{"compound": "the gas-phase reaction [Ga(OMe)3]2 → 2 Ga(OMe)3", "method": "PBE0-D3(BJ)", "remark": "not checked against measurements", "enthalpy of dissociation at 298 K [kJ mol⁻¹]": 197.9, "reaction entropy change at 298 K, 1 bar [J/(mol K)]": 203}
{"compound": "the gas-phase reaction [Ga(OMe)]2 → 2 Ga(OMe)", "method": "PBE0-D3(BJ)", "remark": "not checked against measurements", "enthalpy of dissociation at 298 K [kJ mol⁻¹]": 119.9, "reaction entropy change at 298 K, 1 bar [J/(mol K)]": 174}
{"compound": "the gas-phase reaction [Ti(SH)4]2 → 2 Ti(SH)4", "method": "ωB97M-V//PBE0-D3(BJ)", "remark": "not checked against measurements", "enthalpy of dissociation at 298 K [kJ mol⁻¹]": 83.9, "Gibbs free energy of reaction at 298 K and 1 bar [kJ mol⁻¹]": 16, "Gibbs free energy of reaction at 500 K and 1 bar [kJ mol⁻¹]": -31, "Gibbs free energy of reaction at 700 K and 1 bar [kJ mol⁻¹]": -76}
{"compound": "gas-phase reaction [TiH4]2 → 2 TiH4", "method": "ωB97M-V//PBE0-D3(BJ)", "remark": "not checked against measurements; unsure, as CCSD(T) disagrees", "enthalpy of dissociation at 298 K [kJ mol⁻¹]": 159.1, "Gibbs free energy of reaction at 298 K and 1 bar [kJ mol⁻¹]": 120, "Gibbs free energy of reaction at 500 K and 1 bar [kJ mol⁻¹]": 94, "Gibbs free energy of reaction at 700 K and 1 bar [kJ mol⁻¹]": 67}
{"compound": "the gas-phase reaction [Y(NEtMe)3]2 → 2 Y(NEtMe)3", "method": "r2SCAN-D4//PBE0-D3(BJ)", "remark": "not checked against measurements", "enthalpy of dissociation at 298 K [kJ mol⁻¹]": 224.9}
{"compound": "gas-phase reaction [AlH2(OH)]2 → 2 AlH2(OH)", "method": "r2SCAN-D4//PBE0-D3(BJ)", "remark": "not checked against measurements", "enthalpy of dissociation at 298 K [kJ mol⁻¹]": 237.1}
{"compound": "gas-phase reaction [Ca(OtBu)2]2 → 2 Ca(OtBu)2", "method": "ωB97M(2)//PBE0-D3(BJ)", "remark": "not checked against measurements", "enthalpy of dissociation at 298 K [kJ mol⁻¹]": 260.0}
{"compound": "gas-phase reaction [Bi(OSiMe3)3]2 → 2 Bi(OSiMe3)3", "method": "r2SCAN-D4//PBE0-D3(BJ)", "remark": "not checked against measurements", "enthalpy of dissociation at 298 K [kJ mol⁻¹]": 88.8}
{"compound": "the gas-phase reaction [GaCl2(SH)]2 → 2 GaCl2(SH)", "method": "r2SCAN-D4//PBE0-D3(BJ)", "remark": "not checked against measurements", "enthalpy of dissociation at 298 K [kJ mol⁻¹]": 125.4}
{"compound": "gas-phase reaction [GaH2(SH)]2 → 2 GaH2(SH)", "method": "ωB97M-V//PBE0-D3(BJ)", "remark": "not checked against measurements", "enthalpy of dissociation at 298 K [kJ mol⁻¹]": 119.4, "Gibbs free energy of reaction at 298 K and 1 bar [kJ mol⁻¹]": 66, "Gibbs free energy of reaction at 500 K and 1 bar [kJ mol⁻¹]": 28, "Gibbs free energy of reaction at 700 K and 1 bar [kJ mol⁻¹]": -8}
{"compound": "gas-phase reaction [YPh3]2 → 2 YPh3", "method": "ωB97M(2)//PBE0-D3(BJ)", "remark": "not checked against measurements", "enthalpy of dissociation at 298 K [kJ mol⁻¹]": 318.5}
{"compound": "the gas-phase reaction [Al(SMe)3]2 → 2 Al(SMe)3", "method": "ωB97M(2)//PBE0-D3(BJ)", "remark": "not checked against measurements", "enthalpy of dissociation at 298 K [kJ mol⁻¹]": 169.6}